Computed values

Task: estimate the RPBE result for C at a vacancy trap site in hexagonal cobalt in P63/mmc, #194 (FM, equilibrium vacancies, p(CH4) = p(H2) = 1 bar, compound formation neglected) (remark: not checked against measurements).
Answer: log10 of the carbon solubility (atoms per host atom) at 100 °C -39.2, log10 of the carbon solubility (atoms per host atom) at 400 °C -19.0 and log10 of the carbon solubility (atoms per host atom) at 800 °C -9.4

Task: estimate the r2SCAN+rVV10 on rescaled r2SCAN geometries result for an interstitial carbon atom in hexagonal tantalum nitride in P-62m, #189 (C_N plus the kicked-out N atom, p_CH4 = p_H2 = 1 bar, competing compounds not considered) (remark: not checked against measurements; the lowest interstitial has a host atom off its site, which may take a high barrier to reach; in the undisturbed crystal it would dissolve less, bind to vacancies much more strongly and perhaps move faster).
Answer: log10 of the carbon solubility (atoms per host atom) at 100 °C -32.7, log10 of the carbon solubility (atoms per host atom) at 400 °C -15.6 and log10 of the carbon solubility (atoms per host atom) at 800 °C -7.5